Computed values

Crystal  Space group  Case  Theory  net spin moment [μB/atom]
orthorhombic FeMoAs₂  Pmn2₁, No. 31  -4.5% isotropic strain within the (100) plane  GGA-PBE  0.49
FePt2Ni  P4/mmm  -  GGA-PBE  1.05
ZrVPt2Si2  Pmn21  spins ferromagnetic  DFT-LDA  0.15
beta-Fe₂PO₅  -  under 10 GPa pressure  DFT-LDA  0.00